DFT results

[LC-ωPBE-D3(BJ)/SMD//B3LYP-D4 with no outer waters] aqueous conversion of [Ce(C7H5O2)(H2O)7]²⁺ (capped square antiprismatic, doublet, ligand bound by 2 carboxyl O) to [Ce(C7H5O2)(H2O)8]²⁺ (tricapped trigonal prismatic, doublet, ligand bound by 1 carboxyl O), balanced by liquid water; ligand, in any protonation state: benzoate (remark: not checked against measurements): ΔG°(25 °C) = 9.5 kJ mol⁻¹
[rev-vdW-DF2//r2SCAN+rVV10] amorphous Si2N2O with 1.7 NH2, 3.4 OH and 3.4 NH per nm², reaction NH2* + H2S → SH* + NH3 (surface group's replacement), 1.18 nm² supercell (remark: not checked against measurements; its edge-sharing tetrahedra may be unusually reactive; one patch of a glass that a learned potential made; the by-product is still bonded): reaction energy ΔE_r before product desorption, referenced to the separated reactants = -0.13 eV, energy change on desorption of the product molecule (adsorbed → gas) = 0.11 eV
[PBEsol ΔSCF on r2SCAN+rVV10 geometries] hydroxylated (001) surface of monoclinic HfO2 with 7.6 bridging OH groups per nm², Si atom (bonded to 4 F, and to O of the surface) of intact adsorbed SiF4, adsorbed at a surface density of 0.95 × 10¹⁴ per cm² (remark: its lab check passed, but had no case like this): E_B(Si 2p3/2) (adsorbate-free surface E_vac = 0, calibrated to one experimental line) = 108.42 eV
[r2SCAN+rVV10] Mg3CdTe4 (P-43m), interstitial Mo, an ordered alloy: QTAIM charge of the Mo atom with the defect in the +3 charge state = 0.91 e, QTAIM charge of the Mo atom with the defect in the +2 charge state = 0.70 e, QTAIM charge of the Mo atom with the defect in the +1 charge state = 0.40 e, QTAIM charge of the Mo atom with the defect in the 0 charge state = 0.37 e
[HSE06 at r2SCAN's lattice] hexagonal lanthanum(III) oxide, Hf_La-N_O complex, -2 charge state, O site with coordination number 4, point group C1, pseudo-Cs: nitrogen–hafnium bond distance in the defect center = 2.009 Å
[DD-PBE0 on HSE06 geometries] ZnO (zinc(II) oxide), point defect Re_Zn, charge +2, spin 3/2, about Cs symmetry, nucleus: Zn with 4 O at 1.90 to 2.15 Å, 3.02 Å from the atom with the most spin: ⁶⁷Zn electric quadrupole coupling e²qQ/h = 36.9 MHz, atomic spin population (Voronoi partitioning) = 0.009 electrons
[rev-vdW-DF2] atomic F coadsorbed with 3.9 preadsorbed CN per nm² on Ru(0001), surface cell area 1.02 nm² (remark: this method missed its lab check on clean surfaces): ΔE_ads (negative for stable adsorption) = -4.02 eV, adsorption energy relative to that on the clean surface (positive = destabilized) = 0.26 eV
[PBE0-D3(BJ)/SMD//B3LYP-D4] cleavage of the Si–N bond of the silicon nitride cluster model SiF3-NHSiH3 by HF in aqueous solution, associative attack at 1 molar etchant, with 4 more water molecules included explicitly (remark: this method missed its lab check): Gibbs energy of the third reaction intermediate (adduct) minus the summed Gibbs energies of the individual reactants at 25 °C = -44.3 kJ mol⁻¹, G_rel of TS4 (Si-N scission, H transfer, T = 25 °C, isolated reactants as zero) = -3.5 kJ mol⁻¹, Gibbs free energy change from the separated reactants to the product complex at 25 °C = -53.5 kJ mol⁻¹